Simulation summary

bilayer of H-MoSTe (Te-Mo-S from the bottom) on H-MoSTe (S-Mo-Te from the bottom) sliding from AbA BcB to AbA CaC stacking, registry given bottom first, anions in caps
functional: DFT-LDA
remark: not checked against measurements
2D elastic constant C11 of one layer: 120.5 N/m
2D elastic constant C12 of one layer: 24.9 N/m

a bilayer of MoSSe (S-Mo-Se from the bottom) on MoSSe (Se-Mo-S from the bottom) sliding from AbA BcB to AbA CaC stacking, at +2% biaxial strain, sites lettered from the bottom, anions in capitals
functional: DFT-LDA
remark: not checked against measurements
2D elastic constant C11 of one layer: 116.5 N/m
2D elastic constant C12 of one layer: 26.4 N/m